{"formula": "2D α-In2Se3-like AlInS2Se with the bottom-to-top atomic sequence S-Al-Se-In-S", "case": "polar form with its fourfold metal at the bottom, uniform polarization reversal at fixed lattice, starting from fourfold metal below and sixfold above, s = path length over all atoms", "xc": "r²SCAN+rVV10", "remark": "not checked against measurements", "electric potential of the vacuum above relative to the vacuum below at s = 0.36 Å [V]": -1.87, "electric potential of the vacuum above relative to the vacuum below at s = 0.72 Å [V]": -1.75, "electric potential of the vacuum above relative to the vacuum below at s = 1.09 Å [V]": -1.57, "electric potential of the vacuum above relative to the vacuum below at s = 1.45 Å [V]": -1.31, "electric potential of the vacuum above relative to the vacuum below at s = 1.81 Å [V]": -0.95, "electric potential of the vacuum above relative to the vacuum below at s = 2.19 Å [V]": -0.46}